{"compound": "HfO2: polar orthorhombic HfO2 with 2 O, 1 Zr and 2 H added, and 1 Hf removed, in charge state +2, structure e2c717", "method": "PBEsol", "total energy change from the initial state [eV]": -1.16}
{"compound": "Si: the Si(001) surface with 2 F and 1 Si added, structure 62eeec", "method": "PBEsol", "total energy change from the initial state [eV]": -2.69}